| crystal | space group | method | result |
|---|---|---|---|
| Pt12AgIn3 | P4/mmm | r2SCAN meta-GGA | total DOS at the Fermi energy calculated with SOC 0.84 per eV per atom |
| InPt5Sb | P4/mmm, no. 123 | r2SCAN meta-GGA | total DOS at the Fermi energy calculated with SOC 0.20 per eV per atom |
| BaPt2As2 | P21/m | r2SCAN meta-GGA | total DOS at the Fermi energy calculated with SOC 0.56 per eV per atom |
| Ta2Ni2Zn | P4/mbm | r2SCAN meta-GGA | total DOS at the Fermi energy calculated with SOC 0.61 per eV per atom; cohesive energy Ec including the spin-orbit interaction 5.30 eV atom⁻¹ |
| Al2Ir2Mg | P4/mbm, no. 127 | r2SCAN meta-GGA | total DOS at the Fermi energy calculated with SOC 0.26 per eV per atom; cohesive energy Ec including the spin-orbit interaction 5.10 eV atom⁻¹ |
| Pd14FeTa | P4/mmm, no. 123 | r2SCAN meta-GGA | total DOS at the Fermi energy calculated with SOC 0.83 per eV per atom |
| MnPt2Si | Cmcm, no. 63 | r2SCAN meta-GGA | total DOS at the Fermi energy calculated with SOC 0.23 per eV per atom; cohesive energy Ec including the spin-orbit interaction 5.24 eV atom⁻¹ |
| Sn3Ga2Mg4 | P-1, no. 2 | r2SCAN meta-GGA | total DOS at the Fermi energy calculated with SOC 0.33 per eV per atom |
| IrRhRuTa | Pmmm, no. 47 | r2SCAN meta-GGA | total DOS at the Fermi energy calculated with SOC 0.70 per eV per atom; cohesive energy Ec including the spin-orbit interaction 6.88 eV atom⁻¹ |
| AuIr2Ba8 | C2/m, no. 12 | r2SCAN meta-GGA | total DOS at the Fermi energy calculated with SOC 0.66 per eV per atom |
| Zr7Te | Fm-3m, no. 225 | r2SCAN meta-GGA | total DOS at the Fermi energy calculated with SOC 0.98 per eV per atom |
| LiMgHf2Rh4 | R-3m | r2SCAN meta-GGA | total DOS at the Fermi energy calculated with SOC 0.34 per eV per atom; cohesive energy Ec including the spin-orbit interaction 5.37 eV atom⁻¹ |
| AlInAuCa | Cmc21, no. 36 | r2SCAN meta-GGA | total DOS at the Fermi energy calculated with SOC 0.28 per eV per atom |
| Ga2Au2Y | I4/mmm, no. 139 | r2SCAN meta-GGA | total DOS at the Fermi energy calculated with SOC 0.41 per eV per atom |
| Cr2WNb | Fm-3m, no. 225 | r2SCAN meta-GGA | total DOS at the Fermi energy calculated with SOC 0.57 per eV per atom; cohesive energy Ec including the spin-orbit interaction 5.09 eV atom⁻¹ |
| Ru5CrTa6 | Cmmm, no. 65 | r2SCAN meta-GGA | total DOS at the Fermi energy calculated with SOC 0.87 per eV per atom; cohesive energy Ec including the spin-orbit interaction 6.93 eV atom⁻¹ |